First-principles data

| crystal | symmetry | functional | result |
|---|---|---|---|
| Na4Ni3MnO8 | No. 12 | hybrid DFT (HSE06) | maximum absolute local magnetic moment on Mn (atomic-sphere integration) 2.69 μ_B; maximum absolute local magnetic moment on Ni (atomic-sphere integration) 1.69 μ_B; maximum absolute local magnetic moment on O (atomic-sphere integration) 0.16 μ_B |
| LaGa2Al3 | C2/m | DFT (r2SCAN) | avg. Bader vol. (La) 23.9 Å³; avg. Bader vol. (Ga) 25.9 Å³; avg. Bader vol. (Al) 14.9 Å³ |